Simulation summary

Task: estimate the HSE06 on r2SCAN geometries result for an O atom (bonded to 4 Zn; 3.72 Å from the defect) at an O vacancy (charge 0; the missing O was bonded to 1 Ga and 2 Zn; nearest metals Ga at 1.5 Å, Zn at 1.5 Å, Zn at 2.2 Å, Zn at 3.2 Å and Zn at 3.6 Å) in amorphous oxide of Ga and Zn in the atomic ratio 1:5 (remark: such values missed their lab check; a learned potential made the glass).
Answer: quadrupole coupling C_Q of ¹⁷O 1.63 MHz

Task: estimate the DFT (r2SCAN) result for an O atom (bonded to 1 In, 1 Ga and 2 Zn; 3.04 Å from the defect) at an O vacancy (charge 0; the missing O was bonded to 2 Ga and 1 Zn; nearest metals Ga at 1.5 Å, Ga at 1.5 Å, Zn at 2.0 Å, Ga at 2.9 Å and Zn at 3.5 Å) in amorphous mixed oxide of indium, gallium and zinc in the atomic proportions 1:3:2 (remark: not checked against measurements; a learned potential made the glass; with the core hole its sign may differ).
Answer: initial-state O 1s binding-energy shift (relative to its element's mean in the defect-free film) 0.23 eV and initial-state O 1s binding-energy shift (relative to the same atom without the defect) -0.06 eV

Q: What does PBE0-D3(BJ)//ωB97X-D3(BJ) give for the gas-phase silylation NbH3Cp2 + Si2H6 → NbH2(SiH3)Cp2 + SiH4 (remark: not checked against measurements)?
A: The reaction enthalpy at 298 K is -44.9 kJ/mol.

Task: estimate the LAK on r2SCAN geometries result for an O atom (bonded to 4 In; 3.54 Å from the defect) at an O vacancy holding one H (charge -1; as H on metal; the missing O was bonded to 2 In and 2 Zn; nearest metals In at 1.6 Å, In at 2.0 Å, Zn at 2.1 Å, Zn at 3.2 Å and Zn at 3.5 Å) in amorphous In-Ga-Zn oxide (In:Ga:Zn = 5:1:3) (remark: such values missed their lab check; a learned potential made the glass; metals trap two of the electrons, and in HSE06 such forms are almost never as stable as charge +1; the sign means little, as η is near 1).
Answer: quadrupole coupling C_Q of ¹⁷O -2.38 MHz

Task: estimate the DFT-PBEsol result for Ce-alloyed polar Pca2₁ ZrO2 with Ce on 12.5% of cation sites ((111) layer under equibiaxial strain of 0%, one Zr28Ce4O64 special quasi-random cell, domain-wall-free switching with interchange of spacer and polar sublayers) (remark: the same calculation in r2SCAN+rVV10 missed its lab check; real films switch at far lower fields).
Answer: intrinsic coercive field from the path's steepest slope (forward) 6.8 MV/cm and intrinsic coercive field from the path's steepest slope (backward) 5.7 MV/cm

Q: What does DFT (r2SCAN) give for an In atom (neighbours O at 2.07, 2.08, 2.12, 2.19 and 2.28 Å; nearest metal In at 3.18 Å; 2.79 Å from the defect) at interstitial H (charge +1; as a hydroxyl; nearest metals In at 2.4 Å, In at 2.6 Å, Zn at 2.8 Å, In at 2.8 Å and In at 2.8 Å) in amorphous oxide of In and Zn in the atomic ratio 5:1 (remark: not checked against measurements; a learned potential made the glass; without the cell's charged background, about 0.2 eV higher per unit of positive charge; with the core hole its sign may differ)?
A: The initial-state In 1s binding-energy shift (relative to its element's mean in the defect-free film) is 0.41 eV and the initial-state In 1s binding-energy shift (relative to the same atom without the defect) is 0.47 eV.

Task: estimate the DD-PBE0 on HSE06 geometries result for the Sc_Ga-V_Ga complex in wurtzite GaN [P6_3mc, hexagonal] (charge -1, spin 1, about Cs symmetry, nucleus: N with 2 Ga at 1.85 Å and 1 Sc at 1.97 Å, 3.4 Å from the atom with the most spin).
Answer: isotropic ¹⁴N hyperfine coupling a 4.16 MHz, axial ¹⁴N hyperfine coupling b (A∥ = a + 2b) 2.20 MHz, quadrupole coupling eQVzz/h of ¹⁴N 1.74 MHz and net spin on the atom (in its Voronoi cell) 0.093 electrons

Q: What does CCSD(T)//ωB97X-D3(BJ) give for the gas-phase formation of Ga(CH3)(OH)2 and CH4 from Ga(CH3)2(OH) and H2O by protonolysis?
A: The reaction enthalpy at 298 K is -75.2 kJ/mol.

Task: estimate the harmonic transition-state theory on RPBE//rev-vdW-DF2 result for IrCl(CO)3* → IrCl(CO)2* + CO* over IrAl(110) terminated by Al and Ir, H precoverage 7.8 nm⁻² (supercell area of 1.02 nm²) (remark: the layer rearranges into a higher form than its reference, and a lower one may exist; may be too fast, as any rise to the separated fragments isn't counted; further bonds break past the saddle).
Answer: log10 of the reaction probability per collision from the gas (300 °C, if the layer doesn't block it) 0.0

Task: estimate the r2SCAN on r2SCAN+rVV10 geometries result for an N atom (in C4H10N; bonded to 2 C, and to Hf of the surface) of the adsorbed product of the step SiH2(NEt2)2 → SiH2(NEt2)* + NEt2* on clean (-111)-oriented monoclinic HfO2 surface (0.76 nm⁻² coverage) (remark: the product may have lower forms).
Answer: Bader charge of N (ground state) -1.29 e, Bader charge of N (with the core hole, counting its charge) -1.19 e and adsorbate's gain of Bader electrons with the core hole (which overstates the charge transfer) 0.30

Task: estimate the DFT (r2SCAN) result for an O atom (bonded to 2 In and 2 Zn; 2.78 Å from the defect) at an O vacancy holding one H (charge +1; as H on metal; the missing O was bonded to 2 In and 1 Ga; nearest metals In at 2.1 Å, In at 2.3 Å, Ga at 2.7 Å, Zn at 3.0 Å and Ga at 3.2 Å) in amorphous mixed oxide of indium, gallium and zinc in the atomic proportions 2:1:3 (remark: not checked against measurements; a learned potential made the glass; includes a lasting rearrangement of the glass; without the cell's charged background, about 0.2 eV higher per unit of positive charge; with the core hole its sign may differ).
Answer: initial-state O 1s binding-energy shift (relative to its element's mean in the defect-free film) -0.01 eV and initial-state O 1s binding-energy shift (relative to the same atom without the defect) 0.14 eV

Task: estimate the r2SCAN with half a core hole result for a hydroxyl's O at interstitial H (charge +1) in a-InGaZnO4 obtained at a quenching rate of 3 K ps⁻¹ (remark: such values missed their lab check; a learned potential made the glass; some sites include a lasting rearrangement of the glass).
Answer: shift of the centroid of the O K-edge absorption (relative to the same atom without the defect, mean over 33 sites) 1.41 eV, shift of the centroid of the O K-edge absorption (relative to the same atom without the defect, lowest of 33 sites) 0.91 eV, shift of the centroid of the O K-edge absorption (relative to the same atom without the defect, highest of 33 sites) 1.90 eV, scatter (1σ) of the shift of the centroid of the O K-edge absorption (over 33 sites) 0.26 eV, shift of the centroid of the O K-edge absorption (relative to the same atom without the defect, mean over the 3 sites where it's bonded to 2 In) 1.50 eV and shift of the centroid of the O K-edge absorption (relative to the same atom without the defect, mean over the 5 sites where it's bonded to 2 In and 1 Zn) 1.30 eV

Q: What does TASK on r2SCAN+rVV10 geometries give for an MFM capacitor of tetragonal (P4mm) PbZr0.5Ti0.5O3 (001) with its TiC(001) top and bottom electrodes shorted (16 cation planes thick, ending in (Zr,Ti)O2 below and PbO above, ordered alloy, rock-salt TiC strained to fit the film, abrupt single-domain model, polarized away from the top interface) (remark: the same calculation in HSE06 missed its lab check; the electrode is strained by up to 7.7%; carriers spilled into the film in r2SCAN+rVV10, so barriers and fields reflect a pinned band edge, not the interface)?
A: The electron barrier (interface that the polarization points away from) is 1.80 eV, the electron barrier (interface that the polarization points toward) is 0.03 eV, the hole barrier (interface that the polarization points away from) is 1.63 eV and the hole barrier (interface that the polarization points toward) is 3.41 eV.

Task: estimate the r2SCAN on r2SCAN+rVV10 geometries result for the reaction Al-O + H2 → Al-H + H-O of one molecule with one Al-O bond in non-crystalline LaAlO3 (at a representative 1.78 Å Al–O bond, with the attacked Al coordinated by 4 O, and the leaving O by 2 Al and 1 La at 114° and 122° to that bond) (remark: the same calculation in r2SCAN+rVV10 missed its lab check on reaction energies; a learned potential made the glass; other bonds change too; the search is unsure in glasses with a metal).
Answer: reaction energy (from the free gas and the empty glass, negative if favourable) 1.75 eV

Task: estimate the DFT (r2SCAN) result for substitutional Sn on the Ga site at a perfect screw dislocation in GaAs [F-43m, cubic] (Burgers vector 1/2⟨110⟩, line along ⟨110⟩, core structure: glide set, reconstructed with a double period, one defect per 16.0 Å of line) (remark: not checked against measurements).
Answer: transition level above the bulk valence band (+1/0, at the core) 0.52 eV

Task: estimate the DD-PBE0 result for amorphous indium gallium oxide (1:1 In:Ga) with one O replaced by F (O site with Ga–O = 1.83 Å and In–O = 2.09, 2.10 Å before defect formation) (remark: a learned potential made the glass; not checked against measurements; one site in one model; one of its charges may have a lower form; the ion has left its site, so it's more like an interstitial near a neutral vacancy; includes a lasting rearrangement of the glass).
Answer: transition level below conduction band (+1/-1) -0.47 eV